Calculated properties

When C₁₀H₈N₂O₅ [No. 46] is calculated with r2SCAN+rVV10, the effective mass of holes in the a direction is 1.5 m_0 and the hole effective mass along the b axis is 2.1 m_0.
When Cu2MgSe2 [Pnnm] is calculated with r²SCAN, the hole effective mass along the b axis is 0.90 m_0, the hole effective mass along [001] is 1.3 m_0 and the effective mass of holes in the a direction is 1.5 m_0.
We ran r2SCAN+rVV10 on MgMnSe₂ [No. 160] and found that its mh* (ab plane) is 0.82 m_0 and its hole effective mass along [001] is 44 m_0.
We ran r²SCAN on YWB₄ [No. 55] and found that its hole effective mass along [001] is 0.16 m_0, its effective mass of holes in the a direction is 0.91 m_0 and its hole effective mass along the b axis is 2.5 m_0.